Computed values

formula	symmetry	theory	bulk modulus [GPa]
Ga₃La₂MgRh₄	#115	r²SCAN	115
C₄NZr₅	#166	r²SCAN	235